First-principles data

* PdHg, (110) film, about 11 Å thick, with In for the outermost Hg: WC computed band-gap energy 0.00 eV
* Pb2MgMoO6 (lead magnesium molybdenum oxide) (No. 87): PBE computed band-gap energy 1.46 eV